DFT results

HfZrGa2 (space group I41md); PBEsol; atomic volume 18 Å³ per atom
Al2AgTi (space group I-4m2), (100) face, 9.7 Å film; HLE17; electronic DOS in a window of about ±0.2 eV centered on the Fermi energy 0.997 states/eV per atom
AlRbSbH (space group R3m), (11-20) face, 13.1 Å film; LDA; calculated Eg 1.1 eV
CdCu2O4 (space group Fd-3m); r2SCAN; crystallographic density Dx 6.318 g cm⁻³; average distance from each atom to its closest neighbor 2.020 Å; a-axis length 8.609 Å; mean nearest-neighbour (NN) distance of cadmium for a coordination number of 4 2.160 Å
Bi3Ga2In (space group P2/m); HSE06; calculated Eg 0.0 eV
Ni6Pd2N (space group Fm-3m), (111) face, 12.7 Å film; HSE06 (remark: doubtful: it includes the strain energy of another functional's geometry); surface energy per unit area 1.7 J m-2
Al3Cu2NiZr3 (space group P31m), neutral Cu_i defect, 27-atom cell; OFR2; electronic DOS in a window of about ±0.4 eV centered on the Fermi energy 0.554 states/eV per atom
Zn2Cu4Y3 (space group C2/m); LDA; electronic DOS in a window of about ±0.2 eV centered on the Fermi energy 0.718 states/eV per atom
GeO2 (space group Ama2), Se_O defect (site 2 of 3), 1 in 24; HISS; calculated widest gap in the density of states around EF 4.720 eV; calculated HOMO-LUMO energy gap ΔEHL 4.720 eV [measured: undoped GeO2 (amorphous): optical gap = 5.6 eV (absorption edge, fused glass)]
ZnBe2Se3 (space group Cc), (010) face, 5.6 Å film; HSEsol; calculated minimum direct band gap 3.101 eV
La2PdO2 (space group I4/mmm), (101) surface, 11.3 Å film; r2SCAN+D3(BJ)-ATM; surface energy per unit area 0.7 J m-2
Ni6Pt2LaCaB2 (space group P6/mmm), neutral V_B defect, 36-atom cell; PBEsol; electronic DOS in a window of about ±0.4 eV centered on the Fermi energy 0.656 states/eV per atom